Computed values

PET-OMAD-S (machine-learned potential) predicts that Y2H2BrI3 in P-3m1 (P-3m1 order with 5% unlike pairs) (remark: doubtful: it includes the strain energy of another functional's geometry) has an E − E(P3m1 order, 20% unlike pairs) of 0.171 meV per atom.
DFT (PBEsol) gives CdHg$_{2}$MgSe$_{4}$ in P3m1 (P3m1 order with 10% unlike pairs) an E − E(P3m1 order, 20% unlike pairs) of -1.513 meV per atom.
revTPSS gives C$_{5}$Nb$_{2}$Si$_{2}$Zr in P3m1 (P3m1 order with 30% unlike pairs) (remark: doubtful: it includes the strain energy of another functional's geometry) an E − E(P3m1 order, 20% unlike pairs) of 21.84 meV per atom.
DFT (r2SCAN) gives C$_{4}$Si$_{2}$TiW in P3m1 (P3m1 order with 40% unlike pairs) an E − E(P3m1 order, 20% unlike pairs) of 67.19 meV per atom.
SevenNet-l3i5 (machine-learned potential) gives CdMg$_{2}$S$_{4}$Zn in P3m1 (P3m1 order with 10% unlike pairs) an E − E(P3m1 order, 20% unlike pairs) of -0.135 meV per atom.